Computed values

crystal, space group, case, method, remark, result
Ge8S3Te5, "Cm, no. 8", "neutral point defect Vac_Te (site 3 of 3), 32-atom host supercell", DFT-PBEsol, -, mean radial displacement of the defect's first coordination shell (positive outward) -0.225 Å; greatest distance moved by any host atom 0.606 Å
ScHfZr6, P-6m2, "Ta substituting for Zr (site 1 of 2), 1 in 18", DFT-PBEsol, -, mean density of states in a window of roughly ±0.4 eV centred on EF 0.990 states/eV per atom
Tl5F3Br2, C2/m, "Cl substituting for F (4-fold site), 1 in 9", DFT-PBEsol, doubtful, lattice constant a 14.77 Å
Ag-Al compound Ag2Al, "P-62m, no. 189", "neutral point defect Ag_Al (site 2 of 2), 27-atom simulation cell, Al-rich chemical potentials", DFT (LDA), doubtful: it includes the strain energy of another functional's geometry, formation energy E_f 0.03 eV
Fe-Co-Pd compound FeCoPd6, "P4/mmm, no. 123", "point defect Ir_Co, 1 in every 4 substituted", PET-OMat-S (machine-learned potential), -, substitution energy 0.47 eV
Zr-Ta-Ir compound Zr2Ta3Ir, "P6_3/mmc, no. 194", -, HISS, -, mean density of states in a window of roughly ±0.4 eV centred on EF 0.426 states/eV per atom
Sc-Rh-Co-Pd compound Sc4Rh2CoPd, "R-3m, no. 166", "(10-10) surface, film thickness 3.9 Å", DFT-r2SCAN, -, mean nearest-neighbour distance 2.494 Å; vertical distance between the film's topmost and bottommost nuclei 3.096 Å; shortest interatomic contact 2.153 Å
Cu-Au-Sn compound CuAuSn, "I4/mmm, no. 139", "point defect Li_Cu, 1 in every 10 substituted", r²SCAN+SOC, doubtful: it includes the strain energy of another functional's geometry, substitution energy -1.01 eV
Mg2CdZnSe4 (magnesium cadmium zinc selenide), "Cm, no. 8", "(010) surface, film thickness 6.3 Å", DFT (LDA), doubtful: it includes the strain energy of another functional's geometry, γ_surf 0.54 J/m2
SrMnRhGe2, -, "(100) film, about 8 Å thick", DFT-PBEsol, -, magnetization M 0.60 μB per atom
Fe-Co-Ni compound FeCo4Ni8, "C2/m, no. 12", -, EAM (force field), -, lowest q = 0 optical phonon frequency ν_opt (minus sign if imaginary) 81.58 cm⁻¹
Nb3TeSe, Fmm2, -, TM, "doubtful: the average over energy may be far from the value at the Fermi level itself, and can even change the other way", mean density of states in a window of roughly ±0.4 eV centred on EF 0.562 states/eV per atom